Simulation summary

| Formula | Space group | experiment | Method | Result |
|---|---|---|---|---|
| alpha-cadmium metaphosphate | - | CdP2O6 (orthorhombic, P212121): density 3.88 g/cm³ (X-ray diffraction) | DFT-r2SCAN | energy above hull (E_hull) 0.0 meV atom⁻¹; cohesive energy per atom 4.94 eV atom⁻¹; D_calc 3.86 g/cm3 |
| Ag1 Ca1 Ge2 | Pnma | - | DFT-r2SCAN | color coordinate L* 72; color coordinate a* 2; b* coordinate in CIELAB colour space -3; chroma (C*ab) 4 |